Computed values

formula & system & method & remark & ¹⁷O QCC (C_Q) [MHz] & electric field gradient asymmetry parameter \\
\hline
reduced-density amorphous InGaZnO₄ (ρ = 4.75 g cm⁻³) & O atom (bonded to 2 Ga and 1 Zn; 3.70 Å from the defect) at interstitial H (charge -1; as a hydroxyl; nearest metals Ga at 2.4 Å, Zn at 2.6 Å, In at 2.6 Å, Ga at 3.0 Å and Ga at 3.1 Å) & r2SCAN meta-GGA & such values missed their lab check; a learned potential made the glass; metals trap two of the electrons, and in HSE06 such forms are almost never as stable as charge +1; includes a lasting rearrangement of the glass & -5.31 & 0.68 \\